Computed values

According to PBEsol, a neutral P vacancy (V_P) (3-fold site) in tetragonal La2Ni3P4 [P-4m2] (36-atom host supercell) has an electronic DOS in a window of about ±0.4 eV centered on the Fermi energy of 0.445 states/eV per atom.
According to r²SCAN, a substitutional Ta impurity at the U site (Ta_U) in orthorhombic KU2Se6 [Immm] (25% Ta doping) has an electronic DOS in a window of about ±0.4 eV centered on the Fermi energy of 0.387 states/eV per atom, a spin polarization near EF of 71.73 %, a total magnetization of the cell of 6.6 Bohr magnetons and a largest on-site spin moment of 2.183 Bohr magnetons.
At the r²SCAN level, a substitutional Mo impurity at the Ta site (Mo_Ta) in tetragonal TaV5Rh2 [P-4m2] (sublattice concentration 1/4) shows an electronic DOS in a window of about ±0.4 eV centered on the Fermi energy of 0.931 states/eV per atom.
At the WC level, the neutral H interstitial (H_i) in monoclinic Ba6PdN [C2/m] (32 atoms per supercell, pure elements as reference) (remark: doubtful: it includes the strain energy of another functional's geometry) shows a defect formation energy of -0.97 eV.